Calculations on Mg2RuH6 [Fm-3m] with the RPA on a reaction (on r2SCAN's orbitals) yield a RPA H2 release energy of 0.73 eV per molecule.

Calculations on MgNiAs2O6 [P1] (double counting: following, bands: r2scan, kelvin: 600) with r2SCAN+DMFT at 600 K yield a DMFT fractional weight of one magnetic ion species in the states at the poorer gap edge of 10 %.

Calculations on C15 HfCr2 (non-spin-polarized) with r²SCAN yield a D_calc of 10.69 g/cm^3, a cohesive energy Ec of 4.35 eV per atom and a total density of states (TDOS) at EF of 0.498 per eV per atom. As measured, HfCr2 (C14, P63/mmc) has a density of 10.2 g/cm³.

With r²SCAN, we obtain for FeSi [Pm-3m] a D_calc of 6.87 g/cm^3, a formation energy with respect to competing phases of 7 meV per atom, a cohesive energy Ec of 4.94 eV per atom and a total density of states (TDOS) at EF of 0.13 per eV per atom. In the lab, FeSi (ε (cubic), P213) shows a density of 6.2 g/cm³ (300 K).

Calculations on Ca2Al2O5 [Ima2] with evGW0 from r2SCAN yield an evGW0 direct band gap of 6.70 eV.

Calculations on Co4GaSn3 [R3] with r²SCAN yield a calculated E_gap of 0.00 eV.

Calculations on β-TeI with DD-r2SCANH with spin-orbit coupling yield an excess of the smallest direct bandgap over the fundamental bandgap at the DD-r2SCANH level of 0.22 eV.

Calculations on the (103) facet of SrAg2Ge2 [I4/mmm] with r²SCAN yield a surface formation energy of 0.83 J/m^2.

Calculations on the (331) surface of MnRh2O4 [Fd-3m] with r2SCAN+U yield a surface formation energy of 1.80 J/m^2.

With r²SCAN, we obtain for Rb2SrBe2H8 [R-3m] an E_form of -0.41 eV per atom.

Calculations on rock-salt ThC [Fm-3m] with r²SCAN yield a magnetic moment of 0.00 μB/atom.

Calculations on K2Mg3H8 [Cmmm] with r2SCANh yield a calculated E_gap of 4.09 eV.